## amorphous oxide with a metal composition of In:Ga:Zn = 1:4:1, Ga atom (bonded to 4 O; 3.95 Å from the defect) at an O vacancy (charge +2; the missing O was bonded to 1 Ga and 2 Zn; nearest metals Ga at 2.2 Å, Zn at 2.4 Å, Zn at 2.6 Å, Ga at 3.2 Å and Ga at 3.5 Å)
LAK on r2SCAN geometries results
remark: such values missed their lab check; a learned potential made the glass; includes a lasting rearrangement of the glass
⁷¹Ga quadrupole coupling constant (C_Q): 19.0 MHz

## amorphous oxide with a metal composition of In:Ga:Zn = 2:1:3, O atom (of a hydroxyl; neighbours Zn at 2.01 Å (which has 4 O), Zn at 2.02 Å (4 O), Zn at 2.04 Å (4 O); H at 0.979 Å; 0.98 Å from the defect) at interstitial H (charge +1; as a hydroxyl; nearest metals Zn at 2.5 Å, Zn at 2.5 Å, In at 2.7 Å, Zn at 2.7 Å and In at 3.0 Å), broadened by 1 eV, energy scale aligned to the experimental peak of ZnO
LAK with a full core hole on r2SCAN geometries results
remark: such values missed their lab check; a learned potential made the glass
O K-edge XANES onset energy at σ = 0.25 Mb: 534.18 eV
O K-edge XAS centroid (528–548 eV): 539.36 eV
energy of the 1st of 2 peaks in the oxygen K-edge X-ray absorption spectrum: 536.9 eV
energy of the 2nd of 2 maxima in the oxygen K-edge X-ray absorption spectrum: 538.8 eV

## bare Al(111), O atom (in CO; bonded to C; O-C 1.14 Å) of the adsorbed product of the step Co(C5H5)(CO)* → Co(C5H5)* + CO* (earlier: CoCp(CO)2 dissociates at its bond to CO), coverage 0.91 per nm²
r2SCAN+rVV10 results
remark: the product may have lower forms
z − z(top heavy atom of the adsorbate-free surface): 3.2 Å

## perovskite BaTiO3 with 1 Zn for Ti and 1 O vacancy in 8 formula units, lowest arrangement found, stress-free, space group Cm, pseudocubic axes a ≤ b ≤ c
r2SCAN+rVV10 results
remark: not checked against measurements; the cell is polar, so this may be a frozen ferroelectric's response; includes local shifts around the defects
ionic polarisation using formal charges: 13.4 μC/cm²

## Ge, aluminum-nitrogen pair (Al_Ge–N_Ge), at the measured lattice, charge -1, spin 1/2, about Cs symmetry, nucleus: Ge with 4 Ge at 2.45 Å, 4.06 Å from the atom with the most spin
DD-PBE0 on HSE06 geometries results
remark: this charge is never the stable one
net spin within the atom's Voronoi cell: 0.031 electrons

## Ruddlesden-Popper Sr4Ti3O10 with 2 K for Sr and 2 Ta for Ti in 2 formula units, lowest arrangement found, stress-free, space group C2, the ideal Ruddlesden-Popper cell's axes a ≤ b
r2SCAN+rVV10 results
remark: this method missed its lab check; the Ruddlesden-Popper cell can't hold tilts that may lower it; the cell is polar, so this may be a frozen ferroelectric's response
a-axis soft-mode frequency: 105 cm⁻¹
soft TO mode frequency for E ∥ b: 111 cm⁻¹
soft-mode frequency ωs in the c direction: 130 cm⁻¹
proportion of the ionic dielectric response along a arising from the soft phonon: 0.25
soft-mode share of the b-axis lattice permittivity: 0.44
relative weight of the soft mode in the phonon part of the permittivity (E ∥ c): 0.21

## amorphous oxide with a metal composition of In:Ga:Zn = 1:2:1, O atom (bonded to 1 In and 2 Ga at 1.85 to 2.13 Å), melt-quench model no. 7, without defects
r2SCAN with semicore states results
remark: such values missed their lab check; a learned potential made the glass
¹⁷O QCC (C_Q): 4.48 MHz

## HfSiO4 (space group I41/amd), P on Si's site next to interstitial H, charge -1, spin 1/2, about C1 symmetry, nucleus: Si with 4 O at 1.63 to 1.64 Å, 3.32 Å from the atom with the most spin
DD-PBE0 on HSE06 geometries results
remark: this charge is never the stable one; the isotropic part lacks core polarization
²⁹Si isotropic hf coupling (Axx + Ayy + Azz)/3: 2.63 MHz
²⁹Si anisotropic hyperfine parameter b (with A∥ = a + 2b): -1.12 MHz

## amorphous SiO2 with 4.1 OH per nm², band of the Si-O stretch of OH bonded to Si (mixed with the motion of the slab's own bonds; the lower in wavenumber of 2 such; 4 modes per cell) at the reacting site before the step O-H* + O-Ru(C5H5)* → (O)2Ru* + CpH (earlier: RuCp2 binds at O-H and loses Cp as CpH), 1.5 nm² cell
rev-vdW-DF2 results
remark: not checked against measurements; one small patch, and a learned potential made the glass
infrared intensity per cell for polarization perpendicular to the surface: 81 km/mol

## HfO2 (space group Pca21, no. 29), titanium-zirconium pair (Ti_Hf–Zr_Hf), charge -1, spin 1/2, about C1 symmetry, nucleus: O with 2 Hf at 2.01 to 2.10 Å and 1 Ti at 2.11 Å, 2.11 Å from the atom with the most spin
DD-PBE0 on HSE06 geometries results
remark: the electron may be partly the host's own
isotropic ¹⁷O HFCC: 2.99 MHz
¹⁷O dipolar hyperfine coupling T (A∥ = a_iso + 2T): -1.42 MHz
electric quadrupole interaction constant eQV_zz/h of O-17: 1.76 MHz
net spin within the atom's Voronoi cell: 0.011 electrons

## AlN, tungsten incorporated on the aluminum sublattice (W_Al), total magnetic moment 2 μB for q = +1 and 3 μB for q = 0
hybrid DFT (HSE06) results
remark: the spin is unsure; such energies were too low in their lab check
photon energy of vertical emission on electron capture at charge +1, if radiative: 0.74 eV
vertical excitation energy from the defect level to the CBM, initial charge state 0: 2.69 eV
vertical emission energy for radiative hole capture at charge state 0: 2.90 eV
vertical photoionization energy for hole emission from charge state +1: 4.85 eV

## reaction SiH2I2* → SiHI2* + H* on Si-terminated CoSi2(111) precovered with 1.3 iPr-amd per nm², 1.49 nm² cell, iPr-amd: N,N'-diisopropylacetamidinate
r2SCAN+rVV10//rev-vdW-DF2 results
remark: not checked against measurements
reaction energy relative to isolated adsorbed species, without coadsorbate interactions: -1.08 eV

## reaction of aqueous OH⁻ with Si(SiH3)3-Br (a cluster model of Si after halogen etching) that breaks the Si-Br bond, 1 M etchant, +6 explicit H2O, direct reaction, no adduct formed
B3LYP-D4/C-PCM results
remark: this method missed its lab check; rough, as its top isn't a saddle
free energy difference at 25 °C between the two points that fix the ωB97M-V barrier (upper minus lower): 35.5 kJ mol⁻¹

## C_i near SiO2 on polar-face 4H-SiC (model 3), 4.8 Å into the amorphous SiO2 from interface 1, the Si face, (0001), of 4H-SiC against SiO2, bonded to 1 O + 1 Si at charge +2, bonded to 1 O + 2 Si at charge -2, Fermi level at the VBM of 4H-SiC, against graphite
DFT (r2SCAN) results
remark: one site in one model; includes a wider rearrangement of the stack; its depth differs with its charge; not checked against measurements
defect formation energy in charge state +1: 4.53 eV
defect formation energy in charge state -1: 7.03 eV

## a-Ru36W24N40, quenched from the melt, no thermal motion
r2SCAN + Kubo-Greenwood on PBEsol geometries results
remark: this method missed its lab check on glasses; a learned potential made the glass
ρ_res: 232 μΩ·cm

## α-Al2O3, carbon incorporated on the aluminum sublattice (C_Al), total magnetic moment 1 μB for q = -2 and 2 μB for q = -3
HSE06 + one-dimensional multiphonon theory results
remark: one charge is never the lowest (negative U); the spin is unsure; such values missed their lab check badly, and real capture can be far faster
σn (direct multiphonon, 300 K, q = -2): 1.2e-18 cm²
σn (direct multiphonon, 150 K, q = -2): 9.5e-20 cm²
σn (direct multiphonon, 450 K, q = -2): 4e-18 cm²
electron capture coefficient Cn at 300 K by direct multiphonon capture, initial charge state -2: 2.3e-11 cm³/s
activation energy of the electron capture cross-section near 300 K, charge state -2: 0.08 eV